Computed values

Calculations on RuO4 adsorbed on amorphous SiO2 film surface with an areal OH density of 4.1/nm² (1.45 nm² cell) with r²SCAN+rVV10 (remark: one patch of a glass that a learned potential made; the slab has a lower form) yield a supercell dipole moment change due to adsorption, positive when the positive end points to the vacuum of 0.02 e Å, a zero-point energy correction to the adsorption energy of 0.02 eV and an entropy change on adsorption (harmonic approximation, 250 °C, 1 bar) of -138 J/(mol K).